crystal, space group, system, theory, electron affinity [eV]
GeN₂Zn, R3m, "(112̄0) face, 9.6 Å thick layer", r2SCAN, 4.91
Cd₅S₄Se, I4̄, "(100) face, 18.6 Å thick layer", PBEsol, 5.12
Au₂F₈Sn, P1̄, "2D sheet, 1-layer", LDA, 7.33
KInS, Cmcm, "(001) surface, 6.0 Å film", TM, 2.27